Simulation summary

compound & case & theory & remark & IR intensity per cell with the field normal to the surface [km/mol] \\
\hline
(101) surface of α-cristobalite SiO$_2$ with 4.9 Q³ silanols/nm² & band of the O-H stretch of hydrogen-bonded OH bonded to Hf and Si (one mode per cell) at the reacting site before the step O-HfCl3* + HCOOH → O-HfCl2(O2CH)* + HCl (earlier: HfCl4 binds at O-H and loses Cl as HCl), computational cell 1.6 nm² in area & PBEsol & not checked against measurements & 1.7 \\